Relaxed structures from a DFT study of these cases:
- the reaction Ca(CO)* + CO(g) → Ca(CO)2* at a top Ca atom (originally bonded to 7 F) on CaF2(111)
- the reaction Ca(CO)2* + 2 F* → Ca vacancy + CaF2(CO)2(g) at a top Ca atom (originally bonded to 7 F) on CaF2(111)
- the reaction Ca* + 2 F* → Ca vacancy + CaF2(g) at a top Ca atom (originally bonded to 7 F) on CaF2(111)
- the reaction Ca* + 2 F* + 2 CO(g) → Ca vacancy + CaF2(CO)2(g) at a top Ca atom (originally bonded to 7 F) on CaF2(111)
- the etch reaction CaF2(s) + 2 CO(g) → CaF2(CO)2(g) of bulk CaF2 (Fm-3m)
- a top Ca atom (originally bonded to 7 F) carrying 1 CO on CaF2(111)
- a top Ca atom (originally bonded to 7 F) carrying 2 CO on CaF2(111)

They can include metastable forms and reference structures, such as a clean host or a free molecule. Learned potentials proposed many of the starting structures, and made any amorphous part.

A slab (2 C, 36 Ca, 72 F and 2 O atoms), relaxed in r2SCAN+rVV10 with the first 24 atoms held:
112
Lattice="13.2681 0 0 6.634 11.4905 0 0 0 27.5" pbc="T T F"
F -0.001 0 6.001
F 6.634 0 6
F 3.317 1.915 6
F 9.951 1.915 6.001
F 6.633 3.83 6
F 13.267 3.83 6.002
F 3.317 5.744 6
F 9.951 5.745 6
F 6.634 7.66 6.001
F 13.268 7.66 6.001
F 9.951 9.575 6.001
F 16.585 9.576 6.001
Ca 2.211 -0.001 6.802
Ca 8.845 0 6.802
Ca 5.528 1.914 6.802
Ca 12.162 1.915 6.802
Ca 2.211 3.83 6.802
Ca 8.845 3.83 6.802
Ca 5.528 5.745 6.802
Ca 12.162 5.745 6.802
Ca 8.845 7.66 6.802
Ca 15.479 7.66 6.802
Ca 5.528 9.575 6.802
Ca 12.162 9.575 6.802
F 11.058 0.003 7.583
F 7.749 1.935 7.606
F 14.362 1.929 7.577
F 4.424 3.832 7.598
F 11.048 3.822 7.603
F 7.732 5.732 7.6
F 14.367 5.745 7.596
F 11.054 7.661 7.554
F 17.686 7.655 7.597
F 7.749 9.563 7.615
F 14.391 9.571 7.574
F 11.058 11.488 7.604
F 2.17 0.041 9.115
F 8.842 0 9.124
F 5.531 1.925 9.145
F 15.471 3.826 9.135
F 12.142 5.743 9.115
F 8.831 7.586 9.119
F 15.472 7.648 9.144
F 5.537 9.568 9.129
F 12.219 9.552 9.105
F 12.163 1.913 9.153
F 8.858 3.898 9.189
F 5.547 5.751 9.157
Ca 11.06 7.682 9.804
Ca 1.107 1.907 9.912
Ca 7.724 1.919 9.933
Ca 4.423 3.816 9.93
Ca 11.052 3.84 9.935
Ca 14.378 5.741 9.925
Ca 4.433 7.655 9.93
Ca 14.381 9.569 9.904
Ca 17.685 11.486 9.897
Ca 7.732 5.776 9.996
Ca 7.757 9.558 9.976
Ca 11.039 11.477 9.958
F 9.933 9.561 10.428
F 3.298 1.907 10.716
F 9.92 1.933 10.682
F 13.257 3.843 10.718
F 3.328 5.717 10.705
F 16.601 9.573 10.683
F 6.637 11.438 10.745
F 13.278 11.471 10.705
F 6.642 3.862 10.766
F 13.238 7.606 10.752
F 6.629 7.688 10.792
F 10.038 5.878 10.879
F 10.999 0.058 12.189
F 14.356 1.894 12.239
O 11.222 8.299 12.247
F 14.402 9.54 12.195
F 4.459 0.038 12.279
F 7.705 1.902 12.257
F 4.403 3.762 12.263
F 11.04 3.765 12.263
F 14.434 5.722 12.267
F 17.623 7.628 12.259
F 7.751 5.799 12.403
F 7.788 9.51 12.56
C 10.679 9.033 12.927
Ca 13.17 0.045 13.03
Ca 9.908 1.871 13.033
Ca 13.279 3.808 13.023
Ca 3.326 5.673 13.049
Ca 16.545 9.599 13.013
Ca 3.302 1.849 13.069
Ca 6.593 3.791 13.092
Ca 13.491 7.654 13.134
Ca 13.251 11.468 13.073
Ca 9.916 5.545 13.166
Ca 6.435 7.656 13.212
F 12.163 5.823 13.657
F 18.634 9.706 13.732
F 15.466 11.48 13.832
F 5.515 1.904 13.919
F 12.125 1.932 13.851
F 8.807 3.724 13.905
F 15.453 3.788 13.853
F 5.451 5.656 13.866
F 15.566 7.628 13.91
F 1.946 0.181 14.202
F 9.564 7.408 14.237
F 12.674 9.536 14.176
Ca 8.859 9.482 14.612
F 7.183 8.344 15.166
C 11.016 9.668 16.36
O 11.878 9.637 17.077

A slab (2 C, 36 Ca, 72 F and 2 O atoms), relaxed in r2SCAN+rVV10 with the first 24 atoms held:
112
Lattice="13.2681 0 0 6.634 11.4905 0 0 0 27.5" pbc="T T F"
F -0.001 0 6.001
F 6.634 0 6
F 3.317 1.915 6
F 9.951 1.915 6.001
F 6.633 3.83 6
F 13.267 3.83 6.002
F 3.317 5.744 6
F 9.951 5.745 6
F 6.634 7.66 6.001
F 13.268 7.66 6.001
F 9.951 9.575 6.001
F 16.585 9.576 6.001
Ca 2.211 -0.001 6.802
Ca 8.845 0 6.802
Ca 5.528 1.914 6.802
Ca 12.162 1.915 6.802
Ca 2.211 3.83 6.802
Ca 8.845 3.83 6.802
Ca 5.528 5.745 6.802
Ca 12.162 5.745 6.802
Ca 8.845 7.66 6.802
Ca 15.479 7.66 6.802
Ca 5.528 9.575 6.802
Ca 12.162 9.575 6.802
F 11.052 0.003 7.603
F 7.736 1.914 7.597
F 14.362 1.93 7.594
F 4.417 3.835 7.599
F 11.056 3.825 7.599
F 7.728 5.73 7.578
F 14.381 5.728 7.604
F 4.424 7.657 7.582
F 11.057 7.667 7.603
F 7.749 9.583 7.616
F 14.39 9.581 7.574
F 11.055 11.488 7.554
F 2.197 0.071 9.113
F 5.511 1.912 9.113
F 8.838 3.831 9.136
F 5.528 5.741 9.148
F 12.156 5.747 9.138
F 8.808 7.616 9.12
F 15.474 7.665 9.125
F 5.54 9.582 9.134
F 12.22 9.599 9.106
F 8.839 0.01 9.151
F 12.178 1.905 9.16
F 2.222 3.764 9.182
Ca 11.056 11.467 9.803
Ca 11.084 0.002 9.949
Ca 7.746 1.915 9.928
Ca 4.417 3.819 9.927
Ca 11.054 3.844 9.928
Ca 7.74 5.748 9.91
Ca 14.354 5.746 9.928
Ca 17.684 7.662 9.895
Ca 14.383 9.581 9.904
Ca 14.358 1.89 9.981
Ca 11.037 7.677 9.962
Ca 7.759 9.585 9.984
F 9.938 9.593 10.442
F 9.962 1.934 10.715
F 6.622 3.807 10.717
F 13.258 3.829 10.736
F 16.551 5.723 10.676
F 9.933 5.75 10.722
F 6.631 7.695 10.733
F 13.272 7.681 10.711
F 16.606 9.583 10.69
F 6.595 0.05 10.761
F 6.659 11.455 10.807
F 3.401 1.786 10.858
F 7.716 5.746 12.234
F 17.627 7.591 12.184
F 14.407 9.607 12.196
F 11.043 0.038 12.281
F 7.799 1.933 12.28
F 14.351 1.948 12.336
F 4.402 3.89 12.256
F 11.04 3.886 12.266
F 14.339 5.762 12.257
F 11.082 7.636 12.291
O 11.203 10.867 12.279
F 7.786 9.564 12.551
Ca 6.64 3.839 13.022
Ca 16.538 5.787 13.032
Ca 6.522 7.592 13.02
Ca 16.565 9.556 13.014
C 10.683 10.13 12.972
Ca 6.87 0.001 13.125
Ca 9.985 1.971 13.057
Ca 3.246 2.122 13.119
Ca 13.222 3.877 13.078
Ca 9.931 5.797 13.067
Ca 13.252 7.684 13.073
Ca 13.163 0.004 13.261
F 5.48 1.795 13.656
F 18.648 9.434 13.708
F 15.469 7.671 13.833
F 8.943 0.027 13.905
F 12.117 2 13.892
F 8.822 3.859 13.854
F 15.439 3.936 13.909
F 5.484 5.707 13.852
F 12.145 5.762 13.916
F 2.538 0.237 13.97
F 8.571 7.422 14.213
F 12.68 9.624 14.183
Ca 8.826 9.598 14.6
F 7.139 10.653 15.249
C 11.012 9.493 16.342
O 11.865 9.487 17.071

A slab (2 C, 36 Ca, 72 F and 2 O atoms), relaxed in r2SCAN+rVV10 with the first 24 atoms held:
112
Lattice="13.2681 0 0 6.634 11.4905 0 0 0 27.5" pbc="T T F"
F -0.001 0 6.001
F 6.634 0 6
F 3.317 1.915 6
F 9.951 1.915 6.001
F 6.633 3.83 6
F 13.267 3.83 6.002
F 3.317 5.744 6
F 9.951 5.745 6
F 6.634 7.66 6.001
F 13.268 7.66 6.001
F 9.951 9.575 6.001
F 16.585 9.576 6.001
Ca 2.211 -0.001 6.802
Ca 8.845 0 6.802
Ca 5.528 1.914 6.802
Ca 12.162 1.915 6.802
Ca 2.211 3.83 6.802
Ca 8.845 3.83 6.802
Ca 5.528 5.745 6.802
Ca 12.162 5.745 6.802
Ca 8.845 7.66 6.802
Ca 15.479 7.66 6.802
Ca 5.528 9.575 6.802
Ca 12.162 9.575 6.802
F 4.412 0.011 7.607
F 11.051 0.001 7.604
F 7.734 1.906 7.597
F 14.36 1.935 7.586
F 4.427 3.839 7.601
F 11.056 3.825 7.599
F 7.725 5.723 7.581
F 14.378 5.743 7.589
F 11.055 7.645 7.581
F 4.438 7.662 7.593
F 7.738 9.582 7.609
F 14.401 9.578 7.597
F 2.172 0.075 9.129
F 5.523 1.929 9.141
F 2.224 3.827 9.136
F 8.831 3.808 9.126
F 12.172 5.72 9.126
F 8.808 7.592 9.102
F 15.521 7.667 9.123
F 12.221 9.574 9.064
F 8.834 0.001 9.162
F 12.156 1.904 9.153
F 5.534 5.768 9.158
F 18.782 9.584 9.15
Ca 4.398 0.024 9.927
Ca 11.04 0 9.937
Ca 7.735 1.925 9.937
Ca 14.365 1.93 9.931
Ca 4.432 3.84 9.931
Ca 11.049 3.824 9.933
Ca 7.736 5.741 9.923
Ca 14.407 5.722 9.906
Ca 11.063 7.594 9.872
Ca 17.693 7.678 9.934
Ca 7.735 9.595 9.933
Ca 14.359 9.578 9.96
F 9.903 9.552 10.334
F 9.944 1.92 10.745
F 3.316 1.958 10.736
F 6.636 3.846 10.747
F 13.262 3.832 10.732
F 9.897 5.683 10.679
F 3.339 5.757 10.733
F 13.406 7.587 10.68
F 6.625 0.083 10.774
F 6.662 7.716 10.774
F 16.567 9.581 10.761
F 19.887 11.479 10.761
O 12.124 9.501 11.593
F 11.285 7.178 12.182
C 11.153 9.385 12.176
F 11.035 0.007 12.292
F 7.731 1.94 12.303
F 14.371 1.932 12.276
F 11.057 3.837 12.292
F 4.435 3.862 12.287
F 14.422 5.695 12.267
F 7.767 5.78 12.305
F 4.451 7.685 12.288
F 4.232 0.125 12.424
F 14.421 9.56 12.425
F 7.872 9.68 12.448
Ca 13.38 7.516 13.049
Ca 6.608 0.05 13.138
Ca 13.217 0.065 13.073
Ca 9.93 1.921 13.074
Ca 3.282 2.026 13.102
Ca 13.267 3.829 13.086
Ca 6.643 3.852 13.075
Ca 9.954 5.687 13.098
Ca 3.363 5.758 13.067
Ca 6.663 7.686 13.068
Ca 16.598 9.587 13.097
F 8.838 0.039 13.908
F 12.134 1.934 13.88
F 5.529 1.977 13.912
F 8.837 3.822 13.905
F 15.481 3.884 13.909
F 5.561 5.778 13.879
F 15.529 7.61 13.9
F 5.563 9.597 13.887
F 12.271 5.67 14.026
F 8.871 7.667 14.034
Ca 9.635 9.818 13.96
F 2.003 0.271 14.219
F 12.018 9.862 14.324
C 10.424 9.645 16.594
O 11.04 9.582 17.53

A slab (2 C, 36 Ca, 72 F and 2 O atoms), relaxed in r2SCAN+rVV10 with the first 24 atoms held:
112
Lattice="13.2681 0 0 6.634 11.4905 0 0 0 27.5" pbc="T T F"
F -0.001 0 6.001
F 6.634 0 6
F 3.317 1.915 6
F 9.951 1.915 6.001
F 6.633 3.83 6
F 13.267 3.83 6.002
F 3.317 5.744 6
F 9.951 5.745 6
F 6.634 7.66 6.001
F 13.268 7.66 6.001
F 9.951 9.575 6.001
F 16.585 9.576 6.001
Ca 2.211 -0.001 6.802
Ca 8.845 0 6.802
Ca 5.528 1.914 6.802
Ca 12.162 1.915 6.802
Ca 2.211 3.83 6.802
Ca 8.845 3.83 6.802
Ca 5.528 5.745 6.802
Ca 12.162 5.745 6.802
Ca 8.845 7.66 6.802
Ca 15.479 7.66 6.802
Ca 5.528 9.575 6.802
Ca 12.162 9.575 6.802
F 4.412 0.011 7.606
F 11.051 0.001 7.604
F 7.734 1.906 7.597
F 14.359 1.935 7.586
F 4.427 3.839 7.601
F 11.055 3.825 7.599
F 7.725 5.723 7.581
F 14.379 5.743 7.59
F 11.055 7.645 7.58
F 4.438 7.662 7.593
F 7.738 9.582 7.609
F 14.402 9.578 7.596
F 2.172 0.075 9.128
F 5.523 1.93 9.14
F 2.224 3.826 9.136
F 8.83 3.808 9.126
F 12.172 5.72 9.126
F 8.808 7.591 9.102
F 15.521 7.667 9.123
F 12.222 9.574 9.062
F 18.783 9.584 9.149
F 8.834 0.001 9.163
F 12.157 1.904 9.153
F 5.534 5.767 9.158
Ca 4.399 0.023 9.927
Ca 11.04 0.001 9.937
Ca 7.735 1.925 9.937
Ca 14.366 1.93 9.932
Ca 4.432 3.84 9.931
Ca 11.049 3.824 9.933
Ca 7.736 5.741 9.924
Ca 14.407 5.722 9.908
Ca 11.063 7.594 9.871
Ca 17.693 7.678 9.934
Ca 7.735 9.594 9.933
Ca 14.359 9.578 9.959
F 9.902 9.552 10.331
F 9.944 1.92 10.745
F 3.317 1.956 10.737
F 6.636 3.845 10.747
F 13.262 3.833 10.733
F 9.897 5.682 10.678
F 3.339 5.758 10.733
F 13.406 7.588 10.68
F 6.624 0.084 10.774
F 6.662 7.716 10.774
F 16.569 9.581 10.759
F 19.888 11.479 10.761
O 12.124 9.501 11.588
F 11.285 7.178 12.18
C 11.154 9.383 12.174
F 11.036 0.008 12.292
F 7.732 1.939 12.303
F 14.372 1.931 12.277
F 11.058 3.836 12.292
F 4.435 3.863 12.287
F 14.42 5.698 12.269
F 7.767 5.78 12.305
F 4.451 7.685 12.287
F 4.231 0.122 12.43
F 14.422 9.562 12.419
F 7.873 9.679 12.446
Ca 6.609 0.048 13.137
Ca 13.218 0.065 13.073
Ca 9.93 1.921 13.075
Ca 3.282 2.026 13.103
Ca 13.266 3.83 13.088
Ca 6.643 3.852 13.075
Ca 9.955 5.687 13.098
Ca 3.361 5.76 13.068
Ca 13.377 7.522 13.052
Ca 6.663 7.685 13.068
Ca 16.599 9.587 13.097
F 8.839 0.038 13.907
F 12.134 1.934 13.88
F 5.529 1.976 13.91
F 8.837 3.822 13.904
F 15.481 3.884 13.909
F 5.56 5.778 13.879
F 15.528 7.613 13.898
F 5.563 9.597 13.886
F 12.267 5.671 14.025
F 8.871 7.666 14.034
Ca 9.638 9.816 13.957
F 2.004 0.269 14.221
F 12.029 9.842 14.316
C 10.375 9.643 16.607
O 10.952 9.584 17.568

A molecule (2 C, 1 Ca, 2 F and 2 O atoms), relaxed in r2SCAN+rVV10:
7
pbc="F F F"
Ca -0.157 -0.389 0.139
F -2.102 -0.621 -0.35
F 1.309 -1.445 1.038
C 1.25 0.916 2.025
O 2.023 1.033 2.832
C -0.82 0.206 -2.398
O -1.502 0.301 -3.285
